Sc6Ag5Bi (#12), Lu_Sc (next to 6 Ag, 2 Bi and 6 Sc), substitution level 1/12 by PBEsol -> mean density of states in a window of roughly ±0.4 eV centred on E_F 0.996 states/eV per atom
LaNi8P2 (C2/m), neutral Ni vacancy (next to 9 Ni and 1 P), 33-atom cell, from the pure elements by PBEsol -> formation energy E_f 1.64 eV
Cd3S2Se (P63mc), (10-10) surface, 10.9 Å film by LDA -> ionization potential (IP) 5.94 eV
Na2LiCoH6 (#164), (11-20) facet, 10.0 Å thin film by TM (remark: doubtful: it includes the strain energy of another functional's geometry) -> γ_surf 0.48 J m-2
Pb2CdSnS4 (#25), Va_S^{×} (site 2 of 4), pure-element reservoirs, 32-atom supercell by PET-OMAD-S (machine-learned potential) -> formation energy E_f 2.24 eV
Pt2Al3 (#164), Va_Pt^{×}, 45-site supercell by r2SCAN -> mean density of states in a window of roughly ±0.4 eV centred on E_F 0.197 states/eV per atom
La4GeBiTe2 (#10), Sb_Bi, substitution level 1/4 by HSE06 -> substitutional energy -0.54 eV
In4GaAs4Sb (Imm2) by SevenNet-l3i5 (machine-learned potential) -> G_Hill 19.90 GPa, VRH-averaged elastic modulus E 52.26 GPa, ν_VRH 0.313, calculated Vickers hardness (empirical relation) 3.005 GPa, isotropic aggregate V_P 3.711 km/s, S-wave velocity of the polycrystalline material 1.937 km/s